Calculated properties

Q: What does PBE give for Sr2RuNbO6 [P4/mmm]?
A: The lattice parameter a is 4.033 Å, the unit-cell parameter c is 7.974 Å, the volumetric mass density is 5.957 g/cm3 and the nearest-neighbor distance averaged over all atoms is 2.137 Å.

Q: What does PET-OMAD-S (machine-learned potential) give for InAl3N4 [Cm] (+0.5% [001] uniaxial strain)?
A: The atomic volume is 11.7 Å^3/atom.